crystal, symmetry, system, functional, remark, result, experiment
C2INO, P-1, -, r²SCAN+D3(BJ), without LO-TO splitting, ω_max(Γ) 2277 1/cm, -
MgLu2SiO6, R-3, -, PBEsol, -, bulk modulus B0 155 GPa, -
NbRh2Al3, P4/mmm, (001) in-plane biaxial strain of -2%, PBEsol, without LO-TO splitting, ω_max(Γ) 396 1/cm, -
orthorhombic platinum silicide, Pnma, (100) in-plane biaxial strain of +3%, SevenNet-l3i5 (machine-learned potential), without LO-TO splitting, ω_max(Γ) 359 1/cm, -
TaCu3Zn2, P4/mmm, -, SG4, -, mean atomic volume 13.1 Å3/atom, -
Na4GaI3Cl2, Cm, -, PBEsol, -, ε(0) 11.6, -
Mg3Zn2O5, C2/m, (010) in-plane biaxial strain of +0.75%, HSE06, -, calculated energy gap 4.31 eV, -
InGaAl3N5, R3m, -, PBEsol, -, calculated energy gap 1.25 eV, -
boron nitride, Fmm2, external pressure of 1.5 GPa, GW (G0W0@HSE06), -, calculated energy gap 5.20 eV, "BN (h-BN, P63/mmc) at ambient pressure: band gap 6.1 eV"
TlSe-type InGaSe2, -, -, PET-OMAD-S (machine-learned potential), without LO-TO splitting, ω_max(Γ) 266 1/cm, -
2H-copper aluminum oxide, P63/mmc, uniaxially strained by -1.5% along [1-100], r2SCAN, -, average transverse strain 0.260 %, -
MgSiO3 post-perovskite, Cmcm, "+2% uniaxial strain along [010], other dimensions held", r2SCAN, -, strain energy per atom 4.317 meV atom⁻¹; uniaxial stress σ (positive in tension) 8.399 GPa, -